When γ′-vanadium pentoxide [Pnma] (element: Li) is calculated with r²SCAN, the average binding energy per Li atom in the voids is 3.61 eV, the average open-circuit voltage (OCV) for Li insertion is 3.61 V, the volume increase of the Li-filled structure relative to the unfilled host is -1.3 %, the moles of Li atoms taken up per mole of host formula units is 0.5 and the ΔE vs. competing phases (Li-filled host) is 1 meV/atom.

We ran r²SCAN on thiospinel MnS$_{4}$Sc$_{2}$ (element: Li) and found that its average binding energy per Li atom in the voids is 0.67 eV, its average open-circuit voltage (OCV) for Li insertion is 0.67 V, its volume increase of the Li-filled structure relative to the unfilled host is -0.7 %, its moles of Li atoms taken up per mole of host formula units is 1.5 and its ΔE vs. competing phases (Li-filled host) is 134 meV/atom.